Compound & Space group & Case & Theory & Remark & Defect formation energy [eV] \\
\hline
Sc$_{6}$Sb$_{2}$As$_{3}$Te & C2/m, #12 & Sc$_{\mathrm{Sb}}^{0}$, pure-element reservoirs, 36-atom supercell & r²SCAN & - & 4.2 \\
PdNb$_{2}$S$_{6}$ & C2/m, #12 & V$_{\mathrm{S}}^{0}$ (site 1 of 3), pure-element reservoirs, 27-atom supercell & rVV10 & - & 2.4 \\
ordered NbW$_{0.5}$Mo$_{0.5}$Se$_{4}$ & P3m1, #156 & V$_{\mathrm{Se}}^{0}$ (site 4 of 8), pure-element reservoirs, 36-atom supercell & rev-vdW-DF2 & doubtful: it includes the strain energy of another functional's geometry & 3.5 \\
Sr$_{2}$Zn$_{3}$Ga$_{5}$ & P-4m2, #115 & V$_{\mathrm{Sr}}^{0}$, pure-element reservoirs, 30-atom supercell & MS0 & doubtful: it includes the strain energy of another functional's geometry & 3.3 \\
VRuMo2O10 & P4 & neutral O vacancy (next to 2 Ru), 28-atom cell, from the pure elements & SOGGA & doubtful: it includes the strain energy of another functional's geometry & 3.7 \\
Hf$_{4}$InN$_{3}$ & P6$_{3}$/mmc, #194 & In$_{\mathrm{Hf}}^{0}$ (6-fold site), pure-element reservoirs, 48-atom supercell & HSE06 & doubtful: it includes the strain energy of another functional's geometry & 5.4 \\
La2NTe & Cccm & neutral N vacancy, 32-atom cell, from the pure elements & HSE06 & doubtful: it includes the strain energy of another functional's geometry & 3.3 \\
ordered Y$_{3}$GeSe$_{1.5}$S$_{0.5}$ & P-1, #2 & V$_{\mathrm{Y}}^{0}$ (next to 2 Ge, 1 S and 3 Se), pure-element reservoirs, 36-atom supercell & r²SCAN & doubtful & 3.1 \\
CdZn6Se7 & R3m & neutral Zn vacancy (site 5 of 6), 42-atom cell, from the pure elements & PBEsol & - & 3.3 \\
ordered Cd$_{0.25}$Zn$_{0.75}$S$_{0.5}$Se$_{0.5}$ & R3m, #160 & V$_{\mathrm{Se}}^{0}$ (next to 1 Cd and 3 Zn), pure-element reservoirs, 32-atom supercell & PET-OMat-S+D3(BJ) (machine-learned potential) & - & 3.2 \\
ZrTaSe2Te2 & P-3m1 & neutral Te interstitial, 24-atom cell, from the pure elements & r2SCAN+D3(BJ) & - & 2.3 \\
Pt$_{2}$CuAl & Pmmm, #47 & V$_{\mathrm{Al}}^{0}$, pure-element reservoirs, 32-atom supercell & r2SCAN+SOC & doubtful: it includes the strain energy of another functional's geometry & 3.2 \\
MgZn6O7 & Imm2 & neutral O interstitial, 28-atom cell, from the pure elements & PBEsol & - & 1.6 \\
Rh$_{3}$Ni & I4/mmm, #139 & V$_{\mathrm{Rh}}^{0}$ (site 1 of 2), in the rhodium-rich limit, using a cell of 32 atoms & r²SCAN & - & 2.1 \\
Zr3CN2 & P-6m2 & neutral C interstitial, 36-atom cell, from the pure elements & BEEF-vdW & doubtful: it includes the strain energy of another functional's geometry & 3.5 \\
NbPd6Cu & P4/mmm & neutral Pd vacancy (next to 4 Nb and 8 Pd), 32-atom cell, from the pure elements & r²SCAN & - & 1.7 \\
Ga$_{3}$NPAs & P3m1, #156 & H$_{\mathrm{i}}^{0}$, pure-element reservoirs, 48-atom supercell & MACE-MPA-0 (machine-learned potential) & - & -0.8 \\
Ba$_{2}$SrAg$_{2}$ & P4/mbm, #127 & Ba$_{\mathrm{Sr}}^{0}$, pure-element reservoirs, 30-atom supercell & SevenNet-l3i5 (machine-learned potential) & - & 0.0 \\
MgAu2ZnAl & P3m1 & neutral Zn-on-Mg antisite, 30-atom cell, from the pure elements & r2SCAN-L & doubtful: it includes the strain energy of another functional's geometry & 0.6 \\
Pt$_{5}$SnP & P4/mmm, #123 & V$_{\mathrm{Pt}}^{0}$ (12-fold site), pure-element reservoirs, 28-atom supercell & HSE06 & doubtful: it includes the strain energy of another functional's geometry & 0.5 \\
Ag$_{3}$Cu$_{4}$ & P1, #1 & V$_{\mathrm{Cu}}^{0}$ (next to 5 Ag and 7 Cu), in the copper-rich limit, using a cell of 35 atoms & HSE06 & doubtful: it includes the strain energy of another functional's geometry & 0.8 \\
Zn6InGa8 & R-3 & neutral Ga vacancy (next to 6 Ga, 1 In and 3 Zn), 30-atom cell, from the pure elements & PET-MAD-S 1.6 (machine-learned potential) & - & 0.0 \\
YInI6 & - & neutral Y-on-In antisite in a sheet, 32-atom cell, from the pure elements & HSE06 & - & -4.3 \\
Ba$_{3}$Sc$_{2}$O$_{7}$ & I4/mmm, #139 & Li$_{\mathrm{i}}^{0}$, pure-element reservoirs, 60-atom supercell & HSE06 & doubtful: it includes the strain energy of another functional's geometry & -3.0 \\